DFT results

antipolar o-ZrO2 (201) film (Pbca, freestanding, 3 cation layers thick), indices in the a, b, c = 10.1, 5.3, 5.1 Å setting, adsorbate-free; r2SCAN+rVV10 (remark: not checked against measurements; the film left that phase as it relaxed, and what it became depends on the search); slab energy in excess of the bulk crystal divided by the total area of both surfaces: 1.612 J/m2; energy with respect to the bulk monoclinic (P21/c) phase: 1283.7 meV per cation; absolute electrostatic potential energy difference between the vacuum regions on either side of the slab: 0.00 eV
a free-standing (001) film of 2 cation layers cut from polar orthorhombic (Pca21) HfO2, polar axis c, in-plane lattice relaxed, with areas as cut, bare, faces named by its polarization as cut; one-shot HSE06 on r2SCAN+rVV10 orbitals and geometries (remark: not checked against measurements; the film left that phase as it relaxed, and what it became depends on the search); slab energy in excess of the bulk crystal divided by the total area of both surfaces: 0.670 J/m2; energy with respect to the bulk monoclinic (P21/c) phase: 619.7 meV per cation